Simulation summary

Within r2SCAN, orthorhombic BeY2O4 (#62) is found to have a cV(298 K) of 0.506 J/g·K.
Within r2SCAN+rVV10, monoclinic ZnBa2GeO (#11) is found to have a cV(298 K) of 0.277 J/g·K.
Within r2SCAN+rVV10, BaCu2SiSe3S (P1) is found to have a cV(298 K) of 0.329 J/g·K.
Within r2SCAN+rVV10, monoclinic C2H3O7PU (#14) is found to have a cV(298 K) of 0.460 J/g·K.